Calculated properties

hydrogen-terminated silicon (110) with one Si-H bond per top-layer atom, etch step (*Si)SiF3 + HF(g) → *SiH + SiF4(g) (HF breaking the last Si-Si back bond; once the site has reacted with 2 HF), in-plane cell area of 1.25 nm² / transition-state theory on r²SCAN+rVV10 (remark: this method missed its lab check on barriers) / log10 of the rate of crossing the barrier in s⁻¹ (from the gas at 1 Torr, per free site, 25 °C): -18.5 / log10 of the rate of crossing the barrier in s⁻¹ (from the gas at 1 Torr, per free site, 250 °C): -9.5 / log10 of the rate of crossing the barrier in s⁻¹ (from the gas at 1 Torr, per free site, 600 °C): -4.6 / log10 of the rate constant of crossing the barrier in s⁻¹ (from the adsorbed state, 25 °C): -12.8 / log10 of the rate constant of crossing the barrier in s⁻¹ (from the adsorbed state, 250 °C): -2.5
reaction RuO(chd)* → Ru(chd)* + O* on Ru(10-11), chd: 1,3-cyclohexadiene / rev-vdW-DF2 (remark: this method puts whole depositions too far uphill) / reaction energy (each species adsorbed separately): -0.31 eV
Ni2Si in Pnma, #62, interstitial Si, Si-Si split interstitial at an Si site, axis close to ⟨201⟩ / RPBE + dilute-defect thermodynamics (remark: not checked against measurements) / effective (Arrhenius) formation energy at 300 °C (stoichiometric crystal): 4.26 eV / effective (Arrhenius) formation energy at 300 °C (0.2 at.% excess Ni): 4.80 eV / effective (Arrhenius) formation energy at 300 °C (0.2 at.% excess Si): 2.67 eV
amorphous SiO2 with 4.1 OH per nm², MoO2Br2 adsorbed on a full inhibitor layer of bis(dimethylamino)dimethylsilane (bound by SiMe2(NMe2)2 + H* → SiC4H12N* + C2H7N; 2.1 per nm²), less one molecule per cell,, 1.45 nm² cell / optB88-vdW//r²SCAN+rVV10 (remark: not checked against measurements; one patch of a glass that a learned potential made; the reference layer relaxed to a lower form; the slab has a lower form) / molecular adsorption energy (negative if bound): -0.77 eV
amorphous Al2O3 with 7.2 OH per nm², tetrakis(dimethylamido)hafnium adsorbed on a full inhibitor layer of aniline (bound by aniline + OH* → C6H6N* + H2O; 4.5 per nm²), less one molecule per cell,, 1.11 nm² cell / optB88-vdW//r²SCAN+rVV10 (remark: not checked against measurements; one patch of a glass that a learned potential made; the slab has a lower form) / molecular adsorption energy (negative if bound): -1.00 eV
Rh(EtCp)(chd)/purge/H2/purge sequence for thermal Rh ALD on Rh(111), doses: 10 Pa for 2 s then 100 Pa for 10 s, with 5 s purges, chd: 1,3-cyclohexadiene / a mean-field microkinetic model on optB88-vdW//rev-vdW-DF2 (worse than guessing on published processes) (remark: this model missed its lab check; the model has no sink for the precursor's carbon, so any that stays limits growth; no growth of Rh, with solid C favoured; that may be false, as this functional puts deposition too far uphill) / net Rh growth per cycle (200 °C): 0.026 atoms/nm²
the gas-phase dissociative electron attachment e⁻ + NBr2 → NBr⁻ (as loosely held pieces) + Br / PBE0-D3(BJ)//ωB97X-D3(BJ) (remark: not checked against measurements) / thermochemical threshold energy at 0 K: 0.53 eV
OH-terminated amorphous HfO2 (6.7 OH nm⁻²), reaction Hf(NEtMe)4 → HfC12H32N4(H)* (in which the surface's O-H bond parts, with what it took from the surface in brackets; Hf(NEtMe)4 = tetrakis(ethylmethylamido)hafnium) at a full inhibitor layer of acetic acid (bound by AcOH + OH* → C2H3O2* + H2O; 6.7 per nm²), less one molecule per cell,, 1.19 nm² slab cell, gas phase at 10 Pa / transition-state theory on HSE06-D3(BJ)//r²SCAN+rVV10 (remark: not checked against measurements; crowded by its periodic images; one patch of a glass that a learned potential made; the product can fall back, so it assumes a further step that takes 1 s; with estimated vibrations) / log10 of the net rate per site in s⁻¹, ignoring competing reactions (150 °C): -8.3 / log10 of the net rate per site in s⁻¹, ignoring competing reactions (250 °C): -8.0 / log10 of the net rate per site in s⁻¹, ignoring competing reactions (350 °C): -8.2
B–Bi pair (neutral atoms, isolated), lowest-energy state found, zero impact parameter, as a function of c.m. collision energy / scalar-relativistic MP2 (remark: not checked against measurements; lacks spin-orbit coupling, which matters here) / distance of closest approach (at 1 eV): 1.621 Å / distance of closest approach (at 3 eV): 1.535 Å / distance of closest approach (at 10 eV): 1.366 Å / distance of closest approach (at 30 eV): 1.147 Å / distance of closest approach (at 100 eV): 0.881 Å
Cu in Fm-3m, #225, free-standing 0.63 nm diameter [110] nanowire, 7-atom repeat unit / DFT-r2SCAN (remark: not checked against measurements) / excess energy over the bulk crystal (0 K): 0.846 eV/atom / excess energy per nominal surface area (0 K): 1.88 J/m²
isolated Sr atom on suspended pristine single-layer h-BN, at the site where it adsorbs / r²SCAN+rVV10 / Bader charge of Sr: 0.17 e / Hirshfeld moment of Sr: 0.00 μB / net spin moment: 0 μB / shortest Sr-N distance: 3.47 Å / shortest Sr-B distance: 3.75 Å
dissociation of adsorbed SiBrN(CH3)2 into SiN(CH3)2* and Br* on Si-terminated NbSi2(10-12) / r²SCAN+rVV10//rev-vdW-DF2 (remark: the same calculation in rev-vdW-DF2 missed its lab check) / activation barrier from the adsorbed reactant: 0.73 eV
amorphous indium gallium zinc oxide with an atomic ratio of In:Ga:Zn = 5:1:6, O atom (bonded to 2 In and 2 Zn; 2.41 Å from the defect) at interstitial H (charge +1; as a hydroxyl; nearest metals Zn at 2.4 Å, Zn at 2.6 Å, In at 2.7 Å, In at 2.9 Å and Zn at 3.0 Å) / DFT-r2SCAN (remark: not checked against measurements; a learned potential made the glass; without the cell's charged background, about 0.2 eV higher per unit of positive charge; with the core hole its sign may differ) / initial-state O 1s binding-energy shift (relative to its element's mean in the defect-free film): 0.52 eV / initial-state O 1s binding-energy shift (relative to the same atom without the defect): 0.08 eV
gas-phase dissociative ionization e⁻ + iPr-fmd → (CH3)2CHNCHN⁺ (rearranged) + iPr + 2 e⁻, parent molecule: the neutral radical of the N,N'-diisopropylformamidinato ligand / CCSD(T)//ωB97X-D3(BJ) (remark: not checked against measurements) / thermochemical threshold energy at 0 K: 9.61 eV
polar orthorhombic (space group No. 29, Pca2_1) HfO2 containing W on 12.5% of cation sites and compensating cation-site vacancies on 6.25% of cation sites, zero pressure, one Hf26W4O64 SQS / DFT-PBEsol (remark: not checked against measurements) / mean optical permittivity: 5.25
inward migration of N at the Al3Ta(110) surface with Al termination, N at 1.4 at./nm², from its strongest binding site on the surface to its strongest within 2.15 Å below it / BEEF-vdW on rescaled rev-vdW-DF2 geometries (remark: not checked against measurements; a lower route may have been missed) / overall barrier (without zero-point energy): 1.94 eV